Hf2O8TaZr in Amm2, #38, neutral vacancy on the O sublattice (site 6 of 6), 24-atom host supercell, chemical potentials taken from the elemental phases by DFT-PBEsol -> formation energy 4.85 eV
Ba6BiNa2O12Sb in R-3, #148 by HSE06+D3(BJ) -> calculated band gap 3.78 eV
Ge2SiC in P3m1 by DFT-r2SCAN -> lattice constant a 3.558 Å, lattice constant c 6.021 Å
GaAs (gallium monoarsenide) in I-4m2, #119, neutral vacancy on the Ga sublattice, 32-atom supercell at -2% (001) epitaxial strain by DFT-PBE (remark: doubtful) -> net spin moment of the cell 0.477 μB, largest spin moment on one atom 0.030 μB
BaO6Pb2Sr in Imm2, #44 by DFT (LDA) -> highest zone-centre vibration of the computed cell 604.7 cm⁻¹
AgInMg6 in P4/mmm, #123, substitutional Mn impurity at the Mg site (next to 4 In and 8 Mg), 1-in-24 replacement by DFT-r2SCAN (remark: doubtful: it includes the strain energy of another functional's geometry) -> substitution energy 0.28 eV
(001)-oriented C49 zirconium disilicide surface, 5.5 Å thick film by DFT (LDA) -> work function 4.53 eV; vs experiment: ZrSi2 (Cmcm): work function = 3.95 eV
Bi2InSbTe6 in Cm, sheet, 2 layers by PBE+D3(BJ) (remark: doubtful) -> ionization energy 4.99 eV
BrCl2K3 in Immm, #71 by DFT-PBE -> volume 34.1 Å³/atom
(0001)-oriented Au2Cu surface in P-3m1, #164, 13.2 Å thick film by DFT-PBEsol -> mean distance to the nearest neighbour 2.645 Å, distance between the film's outermost nuclei 10.80 Å, shortest distance between two atoms 2.645 Å
SnGeSi2O8 in P1 by DFT-PBEsol -> volume 16.3 Å³/atom
Sc2InN3 in Immm by MACE-MPA-0 (machine-learned potential) -> volume 11.9 Å³/atom